{"formula": "the aqueous cleavage of the Si-Si bond of Si(SiH3)(OH)2-SiH3 (a cluster model of silicon) by water (helped by F⁻)", "case": "3 further explicit waters, etchant at 1 mol/L, associative path", "xc": "ωB97M-V/SMD//B3LYP-D4", "remark": "this method missed its lab check", "E_elec(PC) rel. to isolated reactants [kJ/mol]": -160.7}